DFT results

Crystal  Symmetry  Theory  Result
BrCrO  Pmmn  r²SCAN+U+rVV10  mean spins with what they induce (Cr) 3 μB
BaNiNpO6  C2  r²SCAN+U  mean spins with what they induce (Ni) 1 μB